Compound; Symmetry; Case; Method; Result
LaAu3Al3; -; (100) surface slab, ~9 Å thick, indexed on the ordered crystal's axes, outermost Al replaced by Ga; DFT (PBEsol); "average nearest-neighbor distance ⟨dNN⟩ 2.636 Å; height difference Δz between the highest and lowest atoms 6.953 Å; minimum distance d_min from a substitution site to any atom in the rest of the slab 2.585 Å"
ordered Mg0.2Zn0.8Sc; No. 123; -; DFT (PBEsol); "single-crystal elastic constant C33 79.93 GPa; single-crystal elastic constant C44 68.18 GPa; Hill-averaged Poisson ratio 0.272; longitudinal acoustic velocity (polycrystalline average) 5.236 km s⁻¹; polycrystalline shear wave velocity 2.932 km s⁻¹; Debye temperature from elastic wave velocities 364.3 K"
FeGa; No. 166; Mg_Ga (site 1 of 3), 1 in every 13 substituted; DFT (PBEsol); "DOS near EF (about ±0.4 eV) 0.743 states/eV per atom; spin polarization around the Fermi energy -31.17 %; total magnetization of the cell 23.18 Bohr magnetons; highest spin magnetic moment among all atomic sites 2.084 Bohr magnetons"
Sr3ScRhO6; No. 167; Mn_Rh, 1 in every 4 substituted; hybrid DFT (HSE06); "theoretical largest energy gap near the Fermi level 3.101 eV; theoretical HOMO-LUMO gap 3.101 eV; total magnetization of the cell 4 Bohr magnetons; highest spin magnetic moment among all atomic sites 3.470 Bohr magnetons"